Q: What does PET-OMat-S (machine-learned potential) give for Ir$_{12}$CoRu$_{2}$ (space group I4/m, #87)?
A: The elastic modulus C$_{44}$ is 246.1 GPa, the maximum phonon frequency at Γ (simulation cell) is 210.2 cm^-1, the enthalpy of mixing ΔH$_{mix}$ from the I4/m end members Ir$_{4}$Co and Ir$_{4}$Ru is 5.770 meV/atom, the Poisson's ratio ν$_{H}$ in the Hill approximation is 0.232, the longitudinal sound speed in the polycrystalline material is 5.438 km s⁻¹ and the shear sound speed (polycrystalline) is 3.214 km s⁻¹.

Q: What does TM give for the point defect Ru$_{\mathrm{Hf}}^{0}$ in Sc$_{2}$HfRu$_{3}$ (space group P$\bar{3}$m1, #164) (36-atom cell, from the pure elements) (remark: doubtful: it includes the strain energy of another functional's geometry)?
A: The formation enthalpy is 2.38 eV.

Task: estimate the optPBE-vdW result for MgCd$_{3}$HgO$_{5}$ (space group Cm, #8) (remark: doubtful: the cell and its end members may not have kept one structure).
Answer: enthalpy of mixing ΔH$_{mix}$ from the I4/m end members MgCd$_{4}$O$_{5}$ and MgHg$_{4}$O$_{5}$ 8.042 meV/atom

Task: estimate the r2SCAN meta-GGA result for K$_{2}$IClF$_{2}$ (space group I4mm, #107).
Answer: V/N 25.1 Å^3/atom

Task: estimate the r2SCAN+SOC result for Nb$_{4}$GeC$_{2}$Sb (space group P$\bar{6}$m2, #187) (remark: doubtful: it includes the strain energy of another functional's geometry).
Answer: E$_{form}$ -0.56 eV/atom

Q: What does r2SCAN meta-GGA give for the (001) surface of Pt4Cu5 (space group I4/mmm) (7.6 Å film)?
A: The γ$_{surf}$ is 1.97 J/m^2.

Q: What does LDA (VWN) give for the (100) surface of TiWSi$_{4}$ (space group C2/m, #12) (13.6 Å film)?
A: The DOS near E$_{F}$ (about ±0.2 eV) is 0.540 states/eV per atom.

Q: What does rev-vdW-DF2 give for the point defect V$_{\mathrm{Sn}}^{0}$ in HgSnSe (space group Cmme, #67) (24-atom cell)?
A: The mean outward NN displacement Δr around the defect is -0.028 Å and the maximum atomic displacement in the host lattice is 0.211 Å.